DFT results

With transition-state theory on r2SCAN+rVV10, we obtain for (cyclopentadienyl)tris(dimethylamido)hafnium adsorbed on a full inhibitor layer of thiophene (bound by thiophene → C4H3S* + ½ H2; 4.7 per nm²) on clean (111) surface of copper (1.48 nm² supercell) (remark: not checked against measurements; with estimated vibrations) a lg(k<sub>des</sub>/s⁻¹), molecular desorption, T = 150 °C of 12.1.